Calculations on TiNb$_3$ (P4/mmm) with DFT (r2SCAN) yield a R at λ = 450 nm of 52 %, a R at λ = 550 nm of 49 %, a R at λ = 633 nm of 58 % and a R at λ = 650 nm of 61 %.